| Compound | Space group | Method | ΔH<sub>f</sub> [eV/atom] |
|---|---|---|---|
| Sc6Pd2GaSn3 | I4mm | SevenNet-l3i5 (machine-learned potential) | -0.70 |